Computed values

Task: estimate the RPA@r2SCAN result for Al2InSi3C3N3 (P31m).
Answer: ΔE_mix vs. P3m1 AlSiCN and P3m1 InSiCN -12.26 meV atom⁻¹